Calculated properties

ordered In₀.₅Ga₀.₅S in P-3m1, no. 164; MACE-MPA-0+D3(BJ) (machine-learned potential); cell volume per atom: 24.7 A^3/atom
Bi₂Sb₂PO₄Cl in Cm, no. 8; PBE+D3(BJ) (remark: doubtful: it includes the strain energy of another functional's geometry); formation energy per atom: -0.97 eV atom⁻¹
BSb, (110) film, about 8 Å thick, with P for the outermost Sb; DFT-r2SCAN; ionisation energy: 5.01 eV
(0001) β-trisilicon tetranitride surface in P6₃/m, no. 176, 4.4 Å film; DFT-PBEsol; ionisation energy: 5.90 eV
(10-10) 6H-zinc monosulfide surface in P6₃mc, no. 186, 4.4 Å film; HSE06@PBE; calculated Eg (direct): 1.741 eV; vs measured: bulk ZnS (6H, P63mc): band gap = 3.84 eV
(100) Ga₂AlAsSb₂ surface in Imm2, no. 44, 8.5 Å film; PET-MAD-S 1.6 (machine-learned potential); surface energy per unit area: 0.63 J/m²
(110) zinc-blende Si₀.₅Ge₀.₅ surface, 15.8 Å film, hydrogen-capped; DFT-PBE; ionisation energy: 4.47 eV
intermetallic Ti₆GaPb in P-6m2, no. 187, point defect Ga_Ti⁰ (site 1 of 2), 24-atom cell; DFT-r2SCAN; density of states N(E) averaged over approximately EF ± 0.4 eV: 1.055 states/eV per atom
TaMoS₄ (tantalum molybdenum sulfide) in P-6m2, no. 187, point defect Ta_Mo⁰, 24-atom cell, from the pure elements; PBE+D3(BJ); energy of formation: -0.54 eV
In₃GaTeSe₃ in Cm, no. 8; PBE+D3(BJ); formation energy per atom: -0.43 eV atom⁻¹
(11-20) Cd₂Hg₂SeTe₃ surface in R3m, no. 160, 11.6 Å film; DFT-r2SCAN; surface energy per unit area: 0.21 J/m²
MgCdIn₄O₈ (magnesium cadmium indium oxide) in F-43m, no. 216; DFT-PBEsol; ε∞ (isotropic average): 4.468
(001) intermetallic MnFeAl₂Sn₂ surface in P-4m2, no. 115, 12.0 Å film; DFT-PBEsol; density of states N(E) averaged over approximately EF ± 0.2 eV: 0.670 states/eV per atom; spin polarisation near the Fermi level: -58.48 %; max. atomic spin moment ms: 2.209 μB
Sc3Al2N5 in Immm; PET-OMat-S+D3(BJ) (machine-learned potential); cell volume per atom: 10.1 A^3/atom
Ga₃Al₂P₄As in R3m, no. 160; SevenNet-l3i5 (machine-learned potential); GH: 38.40 GPa; E_VRH: 98.41 GPa; elastic tensor component C11: 135.1 GPa; elastic tensor component C12: 51.11 GPa; elastic tensor component C13: 39.38 GPa; elastic tensor component C33: 145.0 GPa
ordered Ge₀.₂₅Si₀.₇₅ in P3m1, no. 156; DFT-PBEsol; formation energy per atom: 0.03 eV atom⁻¹
intermetallic KAu₄In₆ in P-6m2, no. 187, point defect Cd_In (4-fold site), 8.33% Cd; DFT-r2SCAN; lattice parameter a: 8.208 Å; cell parameter along the c axis: 4.420 Å; ⟨d⟩ from the doped site to its 4 NNs: 2.921 Å; relative variation of the volume per atom: -0.334 %
FeCu₃Co₄Mn₄Ni₄ in I4mm, no. 107; DFT-PBEsol; calculated band-gap energy: 0.00 eV
SnSi2Ge3 in P3m1, (11-20) surface, 8.1 Å film, hydrogen-capped; DFT-PBEsol; film thickness t between the outermost non-hydrogen atom centers: 6.447 Å; shortest distance between non-H atoms: 2.385 Å
Zn₂PI in R3m, no. 160, nanosheet, 1 layer; SevenNet-l3i5+D3(BJ) (machine-learned potential); formation energy per atom: -0.31 eV atom⁻¹
L12 MnPt3 in Pm-3m, Au substituting for Mn, 1 in 8; vdW-DF-cx; density of states N(E) averaged over approximately EF ± 0.4 eV: 0.884 states/eV per atom; spin polarisation near the Fermi level: 23.90 %; M_tot per cell: 29.1 μB; max. atomic spin moment ms: 3.893 μB
ZrTaN₂ (zirconium tantalum nitride) in P-6m2, no. 187, (11-20) surface plane, 7.7 Å film; DFT-PBE; work function: 3.91 eV
ordered Ge₀.₇₅Si₀.₂₅ in P6₃mc, no. 186; GFN1-xTB (tight binding); calculated largest gap near EF: 0.295 eV; calculated gap between the highest occupied and lowest unoccupied levels: 0.295 eV
MgSiO₃ (magnesium metasilicate) in C2/m, no. 12, point defect V_O⁰ (next to 1 Si), 30-atom cell; DFT-PBE; max. displacement of host atoms: 0.156 Å